When Ga<sub>2</sub>Ru<sub>2</sub>Ge (space group No. 164) (fixed Co<sub>2</sub>Ga<sub>2</sub>Ge cell) is calculated with r²SCAN, the average nearest-neighbour interatomic distance is 2.378 Å and the mean distance between the ruthenium site and the 11 closest atoms is 2.523 Å. When ZnWV (space group No. 156) ((11-20)-plane biaxial strain: -2%) is calculated with SevenNet-0 (machine-learned potential), the energy difference ΔE with respect to the unstrained lattice is 12.52 meV/atom and the avg. in-plane stress (+ = tension) is -7.267 GPa.